Simulation summary

Task: estimate the HISS result for Zn substituting for Ga near the interface of Al₂O₃ with the cation-terminated In₀.₅Ga₀.₅As(001) surface (depth 3.4 Å in In₀.₅Ga₀.₅As from interface 1, upper cation-terminated In₀.₅Ga₀.₅As(001)/Al₂O₃ interface) (remark: one site in one model; one charge is only metastable; the same calculation in HSE06 missed its lab check).
Answer: +1/-1 CTL relative to the In₀.₅Ga₀.₅As VBM -0.07 eV